Simulation summary

[DFT (LDA)] monoclinic CaZn3O4 [C2/m]: average Ca-site bond length (6 nearest neighbors) = 2.258 Å